Simulation summary

Q: What does r2SCAN+rVV10 give for triclinic C21H44LiN3Si2 in #1?
A: The elastic constant C45 is 1.3 GPa, the elastic constant C46 is 0.0 GPa and the elastic constant C56 is 0.5 GPa.

Task: estimate the DFT-r2SCAN result for hexagonal Al1 Ni1 Yb1 in #189.
Answer: elastic constant C11 129 GPa, elastic constant C12 56.6 GPa, elastic constant C13 78.3 GPa, elastic constant C33 110 GPa and elastic constant C44 51.3 GPa

Q: What does r2SCAN+U give for monoclinic B1 Co1 F5 in #15?
A: The elastic constant C46 is 2.3 GPa.

Task: estimate the DFT-r2SCAN result for orthorhombic Au1 Cu2 Pt1 Zn4 in #25.
Answer: elastic constant C44 41.8 GPa, elastic constant C55 19.5 GPa and elastic constant C66 47.9 GPa

Q: What does r2SCAN+rVV10 give for Y6PtI10 in P-1?
A: The elastic constant C44 is 13.4 GPa, the elastic constant C55 is 13.4 GPa, the elastic constant C66 is 13.8 GPa, the elastic constant C14 is 0.3 GPa, the elastic constant C15 is -0.1 GPa and the elastic constant C16 is -0.7 GPa.

Q: What does DFT-r2SCAN give for rhombohedral Au4 Cu1 Sn1 Zn2 in #166 (remark: elastically unstable)?
A: The elastic constant C11 is 156 GPa, the elastic constant C12 is 103 GPa, the elastic constant C13 is 77.9 GPa, the elastic constant C33 is 85.6 GPa, the elastic constant C44 is 5.4 GPa and the elastic constant C14 is -15.5 GPa.

Task: estimate the r2SCAN+U result for ZnNiAl4O8 in R3m.
Answer: elastic constant C11 371 GPa, elastic constant C12 140 GPa, elastic constant C13 117 GPa, elastic constant C33 417 GPa, elastic constant C44 48.0 GPa and elastic constant C14 21.9 GPa

Q: What does r2SCAN+U give for FeInTeO6 in P42nm?
A: The elastic constant C11 is 246 GPa, the elastic constant C12 is 163 GPa, the elastic constant C13 is 136 GPa, the elastic constant C33 is 397 GPa, the elastic constant C44 is 83.5 GPa and the elastic constant C66 is 170 GPa.

Q: What does DFT-r2SCAN give for tetragonal La1 Mn1 P2 Rh1 in #119?
A: The elastic constant C11 is 189 GPa, the elastic constant C12 is 64.4 GPa, the elastic constant C13 is 81.7 GPa, the elastic constant C33 is 104 GPa, the elastic constant C44 is 39.3 GPa and the elastic constant C66 is 52.1 GPa.

Q: What does r2SCAN+U give for perovskite samarium manganite?
A: The elastic constant C44 is 90.4 GPa, the elastic constant C55 is 80.2 GPa and the elastic constant C66 is 97.0 GPa.

Task: estimate the DFT-r2SCAN result for orthorhombic calcium hafnate (CaHfO3) in #74.
Answer: elastic constant C11 305 GPa, elastic constant C12 74.9 GPa, elastic constant C13 126 GPa, elastic constant C22 319 GPa, elastic constant C23 104 GPa and elastic constant C33 347 GPa

Q: What does DFT-r2SCAN give for orthorhombic Au1 Pd3 Sr4 in #25?
A: The elastic constant C44 is 27.0 GPa, the elastic constant C55 is 19.9 GPa and the elastic constant C66 is 26.3 GPa.